LDA gives WSTe in P2/m (on the lattice of TiSTe) an average DOS within approximately ±0.2 eV of the Fermi level of 0.488 states/eV per atom.

LDA gives L12 ZrAl$_{3}$ an average DOS within approximately ±0.2 eV of the Fermi level of 0.462 states/eV per atom.

r²SCAN+SOC gives CoAg2Cu in P4/mmm (on the lattice of CoPt2Cu) an average DOS within approximately ±0.2 eV of the Fermi level of 0.395 states/eV per atom, a largest local magnetic moment (spin contribution) of 1.985 Bohr magnetons and a maximum on-site orbital magnetic moment (absolute value) of 0.081 Bohr magnetons.

HSE06 gives PbCdTe2 in Amm2 an average DOS within approximately ±0.2 eV of the Fermi level of 0.074 states/eV per atom.

HSE06+D3(BJ) gives tetragonal TaNbSe in P4mm (cell parameters taken from TaNbS) an average DOS within approximately ±0.2 eV of the Fermi level of 0.282 states/eV per atom.

LDA+SOC gives tetragonal SbSO in I4/mmm an average DOS within approximately ±0.2 eV of the Fermi level of 0.112 states/eV per atom.

HSE06 gives tetragonal PdAuIn in I4mm an average DOS within approximately ±0.2 eV of the Fermi level of 0.270 states/eV per atom and a mean Fermi speed of 13.56 10⁵ m/s.

rev-vdW-DF2 predicts that Pt2ZnGe2 in P-3m1 (at 2 GPa) has an average DOS within approximately ±0.2 eV of the Fermi level of 0.419 states/eV per atom.

PBEsol predicts that tetragonal TaMoCo$_{4}$Al$_{2}$ in P4/mmm ((001)-plane biaxial strain: +0.75%) has an average DOS within approximately ±0.2 eV of the Fermi level of 0.767 states/eV per atom, a spin polarization near E$_{F}$ of -19.76 %, a largest local magnetic moment (spin contribution) of 1.012 Bohr magnetons, a strain-induced change in total energy of 1.046 meV/atom and a half-trace of the in-plane stress tensor (compression negative) of 1.887 GPa.

v2-sregTM gives tetragonal Sr$_{2}$AgAuBi$_{2}$ in P$\bar{4}$m2 (-2% uniaxial strain parallel to [100]) an average DOS within approximately ±0.2 eV of the Fermi level of 0.080 states/eV per atom.

PBEsol+SOC predicts that trigonal PdCo$_{2}$PtIn$_{2}$ in P3m1 (remark: doubtful: the cells may differ in a second way, such as a distortion that only some of them made, so their differences needn't come from the stated change) has an average DOS within approximately ±0.2 eV of the Fermi level of 0.998 states/eV per atom and a largest local magnetic moment (spin contribution) of 1.401 Bohr magnetons.

r2SCAN predicts that trigonal Cs$_{2}$TaI$_{6}$ in P$\bar{3}$m1 has an average DOS within approximately ±0.2 eV of the Fermi level of 1.030 states/eV per atom.

PBEsol predicts that triclinic PdAgSn$_{6}$ in P$\bar{1}$ has an average DOS within approximately ±0.2 eV of the Fermi level of 0.427 states/eV per atom.

PBEsol gives RbReF6 in R-3 (on the lattice of CsReF6) (remark: doubtful: the average over energy may be far from the value at the Fermi level itself, and can even change the other way) an average DOS within approximately ±0.2 eV of the Fermi level of 1.004 states/eV per atom.

r2SCAN predicts that orthorhombic CrB has an average DOS within approximately ±0.2 eV of the Fermi level of 0.595 states/eV per atom and a mean Fermi speed of 3.688 10⁵ m/s.

LDA gives cubic BaAlBr$_{6}$ in Fm$\bar{3}$m (under 6 GPa) an average DOS within approximately ±0.2 eV of the Fermi level of 0.873 states/eV per atom.